compound & space group & method & compression modulus [GPa] \\
\hline
Ba₂AgP & R-3m, No. 166 & DFT-LDA & 29 \\